{"formula": "In4P2SbAs", "sg": "Pmm2, #25", "case": "superlattice with 1/1 periodicity", "xc": "PET-MAD-S 1.6 (machine-learned potential)", "θD from the mean sound velocity [K]": 241.4}
{"formula": "Li2Ag3Au3", "sg": "P-6m2, #187", "case": "superlattice with 1/1 periodicity", "xc": "PET-MAD-S 1.6 (machine-learned potential)", "θD from the mean sound velocity [K]": 177.6}
{"formula": "SrCaH4", "sg": "P4/nmm, #129", "case": "superlattice with 2/2 periodicity", "xc": "PBE+D3(BJ)", "θD from the mean sound velocity [K]": 455.4}
{"formula": "InGaPAs", "sg": "Pmm2, #25", "case": "superlattice with 1/1 periodicity", "xc": "BLYP", "θD from the mean sound velocity [K]": 296.1}
{"formula": "BaSrZrSnO6", "sg": "Pmmm, #47", "case": "superlattice with 1/1 periodicity", "xc": "rigid-ion Morse (force field)", "θD from the mean sound velocity [K]": 534.9}
{"formula": "HfZrTi2Si2Ge2", "sg": "Pm, #6", "case": "superlattice with 1/1 periodicity", "xc": "PET-MAD-S 1.6 (machine-learned potential)", "θD from the mean sound velocity [K]": 434.2}
{"formula": "MoWN2", "sg": "P3m1", "case": "2 + 2 superlattice", "xc": "PET-OMat-S (machine-learned potential)", "θD from the mean sound velocity [K]": 618.2}
{"formula": "Lu2Au2SnGe", "sg": "P3m1, #156", "case": "superlattice with 1/1 periodicity", "xc": "PET-OMAD-S (machine-learned potential)", "θD from the mean sound velocity [K]": 211.6}
{"formula": "W2VCrN4", "sg": "P2/m", "case": "1 + 1 superlattice", "xc": "PET-OMat-S (machine-learned potential)", "θD from the mean sound velocity [K]": 688.4}
{"formula": "Cs4LiAgBi2", "sg": "C2/m", "case": "1 + 1 superlattice", "xc": "PET-MAD-S 1.6 (machine-learned potential)", "θD from the mean sound velocity [K]": 100.6}
{"formula": "ZrWSn2Se4S4", "sg": "C2/m, #12", "case": "superlattice with 1/1 periodicity", "xc": "PET-OMat-S (machine-learned potential)", "θD from the mean sound velocity [K]": 209.6}
{"formula": "InGaAl4P2As4", "sg": "Pmm2", "case": "1 + 1 superlattice", "xc": "PET-OMAD-S (machine-learned potential)", "θD from the mean sound velocity [K]": 349.0}
{"formula": "Mg2CdZnSe2S2", "sg": "C2/m, #12", "case": "superlattice with 2/2 periodicity", "xc": "MACE-MPA-0+D3(BJ) (machine-learned potential)", "θD from the mean sound velocity [K]": 357.2}
{"formula": "HfScN2", "sg": "P4/nmm", "case": "2 + 2 superlattice", "xc": "DFT (PBE)", "θD from the mean sound velocity [K]": 626.9}
{"formula": "SnGe3Se2S2", "sg": "Pm, #6", "case": "superlattice with 1/1 periodicity", "xc": "PET-OMat-S (machine-learned potential)", "θD from the mean sound velocity [K]": 231.4}
{"formula": "V4C2AsP", "sg": "P-6m2, #187", "case": "superlattice with 1/1 periodicity", "xc": "PET-OMAD-S (machine-learned potential)", "θD from the mean sound velocity [K]": 683.6}
{"formula": "TiSnSe4", "sg": "I-4, #82", "case": "superlattice with 1/1 periodicity", "xc": "SevenNet-l3i5 (machine-learned potential)", "θD from the mean sound velocity [K]": 113.6}
{"formula": "AlInB2Sb4", "sg": "P-4m2, #115", "case": "superlattice with 1/1 periodicity", "xc": "PBE+D3(BJ)", "θD from the mean sound velocity [K]": 286.4}
{"formula": "CrNi3", "sg": "Pmmn, #59", "xc": "MACE-MPA-0 (machine-learned potential)", "remark": "not the ground state", "θD from the mean sound velocity [K]": 511.6}
{"formula": "ZrTiSi2N4O2", "sg": "P1, #1", "case": "superlattice with 1/1 periodicity", "xc": "SevenNet-l3i5 (machine-learned potential)", "θD from the mean sound velocity [K]": 479.2}
{"formula": "PbSnSSe", "sg": "Pmm2, #25", "xc": "MACE-MPA-0 (machine-learned potential)", "θD from the mean sound velocity [K]": 157.9}
{"formula": "RuPtNi2Si4", "sg": "Pm", "xc": "MACE-MPA-0 (machine-learned potential)", "θD from the mean sound velocity [K]": 422.1}
{"formula": "AlInGaP2As", "sg": "Pmm2, #25", "case": "superlattice with 1/1 periodicity", "xc": "PET-MAD-S 1.6 (machine-learned potential)", "θD from the mean sound velocity [K]": 354.5}
{"formula": "AlGaNP", "sg": "Pm, #6", "case": "superlattice with 1/1 periodicity", "xc": "PET-MAD-S 1.6 (machine-learned potential)", "θD from the mean sound velocity [K]": 547.0}